DFT results

Compound & Method & r_Mn–O (new bond in product 1) [angstrom] & BO_Mayer(Mn–O) of the new bond in product 1 & Hirshfeld charge of Mn in the first product [e] & Distance between the newly bonded H and C atoms in the second product [angstrom] & H–C Mayer bond order in the second product (new bond) \\
\hline
gas-phase protolysis MnCp2 + HCOOH → Mn(HCOO)Cp + CpH & ωB97X-D3(BJ) & 2.14 & 0.89 & 0.47 & 1.11 & 0.92 \\